Simulation summary

| Formula | Space group | System | Method | Result | expt. |
|---|---|---|---|---|---|
| perovskite potassium zinc fluoride | - | +1.2% biaxial strain in the (110) plane | WC | energy relative to the unstrained structure 1.123 meV/atom; avg. in-plane stress (+ = tension) 1.540 GPa | - |
| CuMnS2 | P6_3/mmc, no. 194 | on the lattice of CuCoS2 | DFT (r2SCAN) | magnetization M 0.95 μB/atom | - |
| silver cyanide | R3m, no. 160 | -0.5% biaxial strain in the (11-20) plane | HSE06+D3 | a-axis lattice constant 6.305 Å; lattice parameter c 5.211 Å; mass density 3.695 g/cm³; mean nearest-neighbor separation 1.442 Å; minimum first-shell coordination distance d_min of C 1.158 Å; longest C bond length in the first coordination shell 1.158 Å | unstrained AgCN (R3m): density = 3950 kg/m³ (298 K); unstrained AgCN (trigonal, R3m): a = 6.005, c = 5.257 Å |
| BiSb3Se6 | C2/c, no. 15 | - | hybrid DFT (HSE06) | computed Eg 0.00 eV | - |
| Zr4HfAlN6 | C2/m | - | DFT-PBEsol | elastic Debye temperature θD 529.2 K | - |
| TiMoCo6 | P-6m2, no. 187 | at 16 GPa | DFT-PBEsol | mean atomic volume 10.4 Å^3/atom | - |
| GdO2 | C2/m, no. 12 | - | MVS | maximum spin magnetic moment on a single atom 6.748 μB | - |
| zinc silicate-V | - | +3% biaxial strain in the (001) plane | DFT (r2SCAN) | energy relative to the unstrained structure 13.53 meV/atom; avg. in-plane stress (+ = tension) 6.836 GPa | - |